CCSD(T)//ωB97X-D3(BJ) run on gaseous GaMe3(PH3), name: trimethyl(phosphine)gallium (remark: not checked against measurements; the ion is at best metastable; a dipole-bound anion wouldn't show in this basis) finished: adiabatic electron affinity EA_ad = -0.24 eV
RPBE//rev-vdW-DF2 run on surface step Ti(NH₂)I₂* + H* → Ti(NH₂)I* + HI* on the N/Ti-terminated (100) face of TiN (remark: only an estimate, as no saddle converged) finished: E_act vs. separately adsorbed reactants = 1.81 eV